Simulation summary

intermetallic Nb3IrPt2 (P4/mmm), (101)-oriented surface, 5.5 Å thick layer by r²SCAN → surface energy per unit area 2.61 J m-2
intermetallic Mg4Ag3Sn (R-3m), (11-20)-oriented surface, 4.7 Å thick layer by MACE-MPA-0 (machine-learned potential) → surface energy per unit area 0.64 J m-2
KLi2SbSe4 (I-42m), (100) surface, 10.5 Å film by GGA-PBEsol → surface energy per unit area 0.26 J m-2
Cd4ZnSTe4 (R3m), (11-20)-oriented surface, 6.6 Å thick layer by r²SCAN → surface energy per unit area 0.29 J m-2
K3Na2I5 (Immm), (010) surface, 10.3 Å film by r2SCAN+D3(BJ)-ATM → surface energy per unit area 0.16 J m-2
intermetallic Sr3NiAu (C2/m), (110)-oriented surface, 12.0 Å thick layer by r²SCAN → surface energy per unit area 0.66 J m-2
Au4Ag3Sn2 (C2/m), (100) surface, 4.4 Å film by SG4 (remark: doubtful: it includes the strain energy of another functional's geometry) → surface energy per unit area 0.95 J m-2
PuOF (P4/nmm), (100) surface, 9.8 Å film by SevenNet-0 (machine-learned potential) → surface energy per unit area 0.70 J m-2